First-principles data

MgHf2N3I (space group P4/mmm, tetragonal) was studied in GGA-PBE, where its density of electronic states g(E) within roughly 0.2 eV on either side of the Fermi level equals 0.225 states/eV per atom.
the (0001) ScZn3 surface (space group P63/mmc, hexagonal) (t_film = 4.4 Å) was studied in GGA-PBE (remark: doubtful), where its density of electronic states g(E) within roughly 0.2 eV on either side of the Fermi level equals 1.103 states/eV per atom.
The (10-10) surface of Ag2In3 (space group P-3m1) (8.1 Å film) was studied in vdW-DF-cx (remark: doubtful), where its density of electronic states g(E) within roughly 0.2 eV on either side of the Fermi level equals 0.331 states/eV per atom.
the (010) ZrTa2C3 surface (space group Pmmn, orthorhombic) (t_film = 6.8 Å) was studied in r²SCAN, where its density of electronic states g(E) within roughly 0.2 eV on either side of the Fermi level equals 0.242 states/eV per atom.
Within GGA-PBE, a (10-10)-oriented slab of CrGeTe2 (~11 Å thick, indexed on the ordered crystal's axes, outermost Te replaced by S) is found to have a density of electronic states g(E) within roughly 0.2 eV on either side of the Fermi level of 0.353 states/eV per atom, a spin polarisation near the Fermi level of 99.19 % and a maximum atom-resolved spin moment of 3.689 μB.
the (10-10) HfMoP surface (space group P-62m, hexagonal) (t_film = 17.8 Å) was studied in GGA-PBEsol, where its density of electronic states g(E) within roughly 0.2 eV on either side of the Fermi level equals 0.482 states/eV per atom.
Within GGA-PBE, the (100) LaNiGa2 surface (space group Cmmm, orthorhombic) (t_film = 10.7 Å) is found to have a density of electronic states g(E) within roughly 0.2 eV on either side of the Fermi level of 0.932 states/eV per atom.
CoNi2Al3 (space group P-3m1) was studied in GGA-PBE, where its density of electronic states g(E) within roughly 0.2 eV on either side of the Fermi level equals 0.647 states/eV per atom.
the (0001) Li3Ga2 surface (space group R-3m, rhombohedral) (t_film = 18.4 Å) was studied in GGA-PBEsol, where its density of electronic states g(E) within roughly 0.2 eV on either side of the Fermi level equals 0.356 states/eV per atom.
Within GGA-PBEsol, the (111) FeIr3 surface (space group Pm-3m, cubic) (t_film = 6.5 Å) (remark: doubtful) is found to have a density of electronic states g(E) within roughly 0.2 eV on either side of the Fermi level of 1.538 states/eV per atom.
D023 ZrAl3 (space group I4/mmm, tetragonal) was studied in r²SCAN, where its density of electronic states g(E) within roughly 0.2 eV on either side of the Fermi level equals 0.250 states/eV per atom.
A sheet of LuLaTe6 (space group Amm2) (2 layers) was studied in PBE+D3 (remark: doubtful), where its density of electronic states g(E) within roughly 0.2 eV on either side of the Fermi level equals 0.247 states/eV per atom.
C49 TiSi2 was studied in optB88-vdW, where its density of electronic states g(E) within roughly 0.2 eV on either side of the Fermi level equals 0.262 states/eV per atom.
the (100) Hf2Al3 surface (space group Fdd2, orthorhombic) (t_film = 4.7 Å) was studied in LDA, where its density of electronic states g(E) within roughly 0.2 eV on either side of the Fermi level equals 0.821 states/eV per atom.
The (100) surface of Ag2In5 (space group C2/m) (10.0 Å film) was studied in LDA (remark: doubtful: the cells may differ in a second way, such as a distortion that only some of them made, so their differences needn't come from the stated change), where its density of electronic states g(E) within roughly 0.2 eV on either side of the Fermi level equals 0.434 states/eV per atom.
A two-dimensional crystal of GeSe2 (space group P-3m1, trigonal) (2-layer) was studied in RPBE+SOC, where its density of electronic states g(E) within roughly 0.2 eV on either side of the Fermi level equals 0.231 states/eV per atom.
the (100) Ag3Al surface (space group Pmmn, orthorhombic) (t_film = 4.6 Å) was studied in r²SCAN (remark: doubtful), where its density of electronic states g(E) within roughly 0.2 eV on either side of the Fermi level equals 0.455 states/eV per atom.
Within GGA-PBE, the (11-20) CuAl7 surface (space group R-3m, rhombohedral) (t_film = 5.7 Å) is found to have a density of electronic states g(E) within roughly 0.2 eV on either side of the Fermi level of 0.456 states/eV per atom.
Within GGA-PBE, the (001) AuCuIn surface (space group Cmcm, orthorhombic) (t_film = 11.3 Å) is found to have a density of electronic states g(E) within roughly 0.2 eV on either side of the Fermi level of 0.366 states/eV per atom.
The (001) surface of rock-salt InP (space group Fm-3m) (11.1 Å film) was studied in GGA-PBEsol, where its density of electronic states g(E) within roughly 0.2 eV on either side of the Fermi level equals 0.518 states/eV per atom.
Within GGA-PBE, the (100) Pt2GeSi surface (space group Pmma, orthorhombic) (t_film = 7.5 Å) is found to have a density of electronic states g(E) within roughly 0.2 eV on either side of the Fermi level of 0.286 states/eV per atom.
The (11-20) surface of Fe2SeTe (space group P-6m2) (8.0 Å film) was studied in GGA-PBE, where its density of electronic states g(E) within roughly 0.2 eV on either side of the Fermi level equals 1.349 states/eV per atom, its spin polarisation near the Fermi level equals -41.96 % and its maximum atom-resolved spin moment equals 2.903 μB.
the (11-20) FePtNi surface (space group P3m1, trigonal) (t_film = 4.0 Å) was studied in r²SCAN, where its density of electronic states g(E) within roughly 0.2 eV on either side of the Fermi level equals 0.852 states/eV per atom, its spin polarisation near the Fermi level equals -60.50 % and its maximum atom-resolved spin moment equals 3.194 μB.
Within r²SCAN+rVV10, a (001)-oriented slab of Cu (approximately 14 Å thick, with Ru on the outermost Cu sites) (remark: doubtful) is found to have a density of electronic states g(E) within roughly 0.2 eV on either side of the Fermi level of 0.719 states/eV per atom.
Within GGA-PBEsol, the (010) HfTaNbC3 surface (space group Imm2, orthorhombic) (t_film = 4.5 Å) is found to have a density of electronic states g(E) within roughly 0.2 eV on either side of the Fermi level of 0.387 states/eV per atom.
the (10-10) YSc2N3 surface (space group P-3m1, trigonal) (t_film = 5.6 Å) was studied in GGA-PBEsol, where its density of electronic states g(E) within roughly 0.2 eV on either side of the Fermi level equals 0.457 states/eV per atom.
Pd5PtGe3 (space group Amm2, orthorhombic) was studied in GGA-PBE, where its density of electronic states g(E) within roughly 0.2 eV on either side of the Fermi level equals 0.236 states/eV per atom.
Within GGA-PBE, a (111) film of Mg2Sn (about 12 Å thick, with In for the outermost Mg) is found to have a density of electronic states g(E) within roughly 0.2 eV on either side of the Fermi level of 0.432 states/eV per atom.
Within GGA-PBE, the (11-20) TaWMo surface (space group P3m1, trigonal) (t_film = 4.5 Å) is found to have a density of electronic states g(E) within roughly 0.2 eV on either side of the Fermi level of 1.224 states/eV per atom.
Within GGA-PBEsol, the (110) ScTaGa2As2 surface (space group F222, orthorhombic) (t_film = 6.6 Å) is found to have a density of electronic states g(E) within roughly 0.2 eV on either side of the Fermi level of 0.369 states/eV per atom.
Within r²SCAN, the (100) surface of Co2NiSi6 (space group I4/mmm) (7.5 Å film) is found to have a density of electronic states g(E) within roughly 0.2 eV on either side of the Fermi level of 0.505 states/eV per atom.
Within GGA-PBEsol, the (010) surface of Zr2Ti2VN5 (space group Imm2) (4.4 Å film) is found to have a density of electronic states g(E) within roughly 0.2 eV on either side of the Fermi level of 0.613 states/eV per atom, a spin polarisation near the Fermi level of 3.59 % and a maximum atom-resolved spin moment of 0.291 μB.